DFT results

r2SCAN run on orthorhombic ordered Ba0.5Ca0.5ZrO3 [Pmc21] finished: K0 = 152 GPa
r2SCAN+rVV10 run on ilmenite-type VCuO3 [R-3] finished: K0 = 178 GPa